## amorphous InGaZnO4 with a low mass density of 5.24 g cm⁻³, O atom (bonded to 2 In and 1 Zn; 1.68 Å from the defect) at interstitial H (charge -1; as a hydroxyl; nearest metals Ga at 2.5 Å, In at 2.6 Å, Zn at 2.8 Å, In at 3.0 Å and In at 3.1 Å)
HSE06 on r²SCAN geometries results
remark: such values missed their lab check; a learned potential made the glass; metals trap two of the electrons, and in HSE06 such forms are almost never as stable as charge +1
¹⁷O quadrupolar coupling constant C_Q: 3.45 MHz